## Na₂HgSI (space group P4/mmm, #123)
WC results
remark: doubtful: the cell and its end members may not have kept one structure
enthalpy of mixing ΔH_mix from the Pm3̄m end members Na₃SI and Hg₃SI: -61.89 meV per atom